optPBE-vdW predicts that monoclinic Pt<sub>3</sub>S<sub>2</sub>O<sub>2</sub>Te<sub>2</sub> (Cm, No. 8) has an E<sub>form</sub> of -0.4 eV atom⁻¹.
SOGGA predicts that cubic LaCu<sub>5</sub> (F-43m, No. 216) has a min. optical phonon freq. at Γ (imag. as negative) of 93.12 cm-1.
r2SCAN+SOC gives trigonal ordered CdPbS<sub>0.5</sub>Te<sub>1.5</sub> (P3m1, No. 156) an E<sub>form</sub> of -0.4 eV atom⁻¹.
r2SCAN predicts that hexagonal ordered Mg<sub>0.5</sub>Zn<sub>0.5</sub>O (P6<sub>3</sub>mc, No. 186) (external pressure of 6 GPa) has a volume of 11 Å^3/atom.
AM05 gives HfPdGe (Pnma) a computed band-gap energy of 0.0 eV.
AM05 gives monoclinic CsTlIn<sub>2</sub>Cl<sub>4</sub> (P2/m, No. 10) (remark: doubtful) a reciprocal of the direction-averaged inverse hole effective mass of 1.320 mₑ.
SevenNet-0 (machine-learned potential) gives tetragonal NbRe<sub>4</sub> (I4/mmm, No. 139) (remark: without LO-TO splitting) a highest-frequency Γ mode without LO–TO splitting of 169 cm-1.
HLE16 predicts that tetragonal CsCuC<sub>2</sub> (P4/mmm, No. 123) has a mean clamped-ion dielectric constant of 2.487, a polarization-averaged long-wavelength refractive index of 1.577 and a Δn (n<sub>e</sub> − n<sub>o</sub>) of 0.316.
LDA+SOC gives La2IrAg (P4/mmm) a density of electronic states g(E) within roughly 0.2 eV on either side of the Fermi level of 0.790 states/eV per atom and a Fermi velocity averaged over the Fermi surface of 5.162 10⁵ m/s.
HSE06 predicts that triclinic ordered Nb<sub>4</sub>Mo<sub>0.5</sub>W<sub>0.5</sub> (P-1, No. 2) has a volume of 17 Å^3/atom.
AM05 predicts that B2NP (P3m1) has an average electron effective mass of 0.41 mₑ.
SCAN+rVV10 predicts that tetragonal ordered HgS<sub>0.5</sub>Se<sub>0.5</sub> (I-42d, No. 122) has a volume of 27 Å^3/atom.
r2SCAN predicts that KGaSSe (C2/m) has an average electron effective mass of 0.96 mₑ.
vdW-DF3-opt2 predicts that hexagonal TiS<sub>2</sub> (P6<sub>3</sub>mc, No. 186) has a min. optical phonon freq. at Γ (imag. as negative) of 28.32 cm-1.
HSE06 gives orthorhombic Ag<sub>3</sub>Al (Cmmm, No. 65) a computed band-gap energy of 0.0 eV.
r2SCAN predicts that orthorhombic Y<sub>2</sub>SSe<sub>2</sub> (Immm, No. 71) (lattice fixed to that of Sc<sub>2</sub>SSe<sub>2</sub>) has a mean NN distance of 2.664 Å and a ⟨d⟩ from the Y site to its 6 NNs of 2.707 Å.
LDA predicts that tetragonal YScZnAg (P4mm, No. 99) has a density of electronic states g(E) within roughly 0.2 eV on either side of the Fermi level of 0.994 states/eV per atom and a Fermi velocity averaged over the Fermi surface of 2.457 10⁵ m/s.
TPSS gives monoclinic MgAs<sub>3</sub>P (Pc, No. 7) an energy of mixing ΔE<sub>mix</sub> (reference states: MgP<sub>4</sub> and MgAs<sub>4</sub>, both in space group P21/c) of 25.35 meV/atom.
GAM gives Zr2CoRh (P4/mmm) a density of electronic states g(E) within roughly 0.2 eV on either side of the Fermi level of 0.921 states/eV per atom, a Fermi velocity averaged over the Fermi surface of 3.314 10⁵ m/s, a spin polarization ratio near the Fermi energy of 22.01 % and a maximum atom-resolved spin moment of 1.515 Bohr magnetons.
PBEsol gives tetragonal BaNi<sub>2</sub>P<sub>2</sub> (I4/mmm, No. 139) (+3.6% biaxial strain parallel to (001), zero out-of-plane strain) a density of electronic states g(E) within roughly 0.2 eV on either side of the Fermi level of 0.717 states/eV per atom, a strain energy of 24.01 meV/atom and an average in-plane stress (σ<sub>xx</sub> + σ<sub>yy</sub>)/2 (tensile > 0) of 5.757 GPa.
r2SCAN predicts that rhombohedral AgBiO<sub>2</sub> (R-3m, No. 166) has a frequency of the highest optical mode at Γ in the computed cell of 551.4 cm-1.
HSE06 predicts that rhombohedral SrNbO<sub>2</sub> (R-3m, No. 166) (remark: doubtful: a missing or small moment may come from starting with too little spin, or none) has a computed band-gap energy of 0.0 eV.
r2SCAN-L gives trigonal ZrPtS<sub>3</sub>Te (P3m1, No. 156) a computed band-gap energy of 0.0 eV.
r2SCAN predicts that hexagonal Ac<sub>2</sub>O<sub>3</sub> (P-3m1, No. 164) (external pressure of 8 GPa) has a min. optical phonon freq. at Γ (imag. as negative) of 88.38 cm-1, a mean clamped-ion dielectric constant of 4.290, a polarization-averaged long-wavelength refractive index of 2.071 and a Δn (n<sub>e</sub> − n<sub>o</sub>) of 0.026.